DFT results

[r²SCAN] W2Co2NiRh (C2, monoclinic): d_min(Co–first shell) = 2.562 Å, longest Co bond length in the first coordination shell = 2.721 Å
[r²SCAN+D3(BJ)] TaCoTe2 (P21/c, monoclinic): d_min(Co–first shell) = 2.457 Å, longest Co bond length in the first coordination shell = 2.913 Å